DFT results

## PrCeNa2Se4 in P2/m
r²SCAN+rVV10 results
remark: 4f levels left out
calculated least direct gap: 0.83 eV

## OsTlOCl4 in C2/m
HSE results
calculated least direct gap: 1.09 eV

## (C12H10O4N2)Cl2 in C2
r²SCAN+rVV10 results
elastic constant (C44): 8.9 GPa
elastic constant (C55): 9.8 GPa
elastic constant (C66): 10.3 GPa
elastic constant (C15): -7.4 GPa
elastic constant (C25): -2.8 GPa
elastic constant (C35): -15.6 GPa

## Fr3Ca2Cl7 in I4/mmm
r²SCAN+rVV10 results
electron mass (in the ab plane): 0.40 m_e
electron mass (along c): 0.53 m_e

## Al2PtSrGe in I4mm
r²SCAN results
remark: metallic, and in good metals electrons carry most of the heat
bulk over shear modulus: 1.75
longitudinal sound speed: 4.77 km/s
transverse sound speed: 2.72 km/s
mean sound speed: 3.02 km/s
Debye temperature: 331 K
minimum lattice thermal conductivity: 0.77 W/(m K)

## LuSbI6 in C2
r²SCAN+rVV10 results
nearest neighbours (Lu–I): 2.97 Å
nearest neighbours (Sb–I): 3.02 Å

## RuFeVTi in P4mm
r²SCAN results
resistivity times mean free path along worst axis: 12.0 ×10⁻¹⁶ Ω m²
spin polarisation of current: 15 %

## Ga7Ir3 in Im-3m
r²SCAN results
permittivity at 633 nm (ε1): 0.31
permittivity at 633 nm (ε2): 7.0

## ZrMg2Sc in P4mm
r²SCAN results
permittivity at 633 nm (ε1): -5.1
permittivity at 633 nm (ε2): 26

## Ca3Ge2Si2 in C2/m
r²SCAN results
wavelength (dip in reflectance): 560 nm
reflectance (dip in reflectance): 39 %

## Ti6NiS2 in P-62m
r²SCAN results
width of hyperbolic range: 0.00 eV
mean interband ε2 from 800 to 2500 nm: 48

## Ga4Ag2Sc3 in C2/m
r²SCAN results
electrons per atom (filled shells, Sc 3d): 1.8
band centre from the Fermi level (filled shells, Sc 3d): -2.00 eV
electrons per atom (filled shells, Ag 4d): 9.7
band centre from the Fermi level (filled shells, Ag 4d): -5.63 eV
electrons per atom (filled shells, Ga 4s): 1.1
band centre from the Fermi level (filled shells, Ga 4s): -7.01 eV

## Ga2Zn2SrBa in P-3m1
r²SCAN results
electrons per atom (filled shells, Ga 4p): 3.3
band centre from the Fermi level (filled shells, Ga 4p): -1.43 eV

## BiCoLa4 in C2/c
r²SCAN results
plasma frequency: 1.95 eV
rms Fermi velocity: 2.55 ×10⁵ m/s
resistivity times mean free path: 35.2 ×10⁻¹⁶ Ω m²
lowest plasma frequency: 1.42 eV
highest plasma frequency: 2.39 eV
resistivity times mean free path along best axis: 26.0 ×10⁻¹⁶ Ω m²

## NbRaRbS4 in P2_1/m
HSE results
calculated least direct gap: 3.27 eV
calculated band gap with spin-orbit coupling: 3.23 eV
calculated least direct gap with spin-orbit coupling: 3.27 eV

## Zr3Ir2In3 in P-62m
r²SCAN results
states at Fermi level with spin-orbit coupling: 0.31 per eV per atom